First-principles data

Task: estimate the r2SCAN+rVV10 result for Au2IrSe6W (space group #1).
Answer: net moment 0.00 μB/atom

Q: What does r2SCAN give for FeHf2Nb (space group #164) (remark: the magnetic order is undecided)?
A: The net moment is 0.43 μB/atom.

Task: estimate the r2SCAN+rVV10 result for MnCuZnP2 (space group Pmmn).
Answer: net moment 0.00 μB/atom

Q: What does r2SCAN give for IrO5Y2 (space group #166)?
A: The net moment is 0.00 μB/atom.

Task: estimate the r2SCAN+rVV10 result for RhMo2Te4 (space group P1).
Answer: net moment 0.00 μB/atom

Task: estimate the r2SCAN+rVV10 result for RuS3Ti (space group #161).
Answer: net moment 0.00 μB/atom

Q: What does r2SCAN+U give for Ba2NiPdO5 (space group P4/nmm)?
A: The net moment is 0.00 μB/atom.

Task: estimate the r2SCANh result for H3Mn4O8 (space group #8).
Answer: net moment 0.07 μB/atom

Q: What does r2SCAN+rVV10 give for niobium trisulfide-I?
A: The net moment is 0.00 μB/atom.

Task: estimate the r2SCAN result for CuF4Mn (space group #14).
Answer: net moment 0.67 μB/atom

Task: estimate the r2SCAN+U result for CuLuO3 (space group #12) (remark: the magnetic order is undecided).
Answer: net moment 0.09 μB/atom

Q: What does r2SCAN give for Ti3VMn2C (space group Fd-3m)?
A: The net moment is 0.32 μB/atom.